Computed values

Task: estimate the MACE-MPA-0 (machine-learned potential) result for BaSrHf2O6 in No. 65.
Answer: B0 154 GPa

Q: What does MACE-MPA-0+D3(BJ) (machine-learned potential) give for Ca2TiSnO6 in R3?
A: The B0 is 135 GPa.

Q: What does PET-OMat-S (machine-learned potential) give for Ta2VC3 in No. 139?
A: The B0 is 304 GPa.

Q: What does SevenNet-0 (machine-learned potential) give for HfZrTiN3 in P3m1?
A: The B0 is 270 GPa.